DFT results

formula; system; functional; remark; segregation energy from a substitutional site in bulk Rh (negative if bound) (most stable site) [eV]
Ag at the Σ7 (321)[-111] symmetric tilt grain boundary in fcc Rh; one solute atom per 0.81 nm²; GGA-PBEsol; the same calculation in r2SCAN missed its lab check; -0.30